Computed values

Ru₂Se₇Sr₃ (space group I4/mmm, No. 139)
functional: r²SCAN
E_f: -1.05 eV atom⁻¹

Ge₂O₆SnZn (space group R3, No. 146), R3 order with 100% unlike pairs
functional: r²SCAN
DOS within ~0.4 eV of EF: 0.117 states/eV per atom

ScTi3Bi2P2 (space group P3m1), P3m1 order with 26% unlike pairs
functional: PBEsol
remark: doubtful: a label or description may not fit the structure that was computed
DOS within ~0.4 eV of EF: 0.629 states/eV per atom
energy per atom referenced to the P3m1-ordered phase with 24% unlike pairs: -0.546 meV/atom

AlCo₃Mn₅Nb₃ (space group P3m1, No. 156)
functional: PET-OMat-S (machine-learned potential)
cell volume per atom: 12.8 Å³ per atom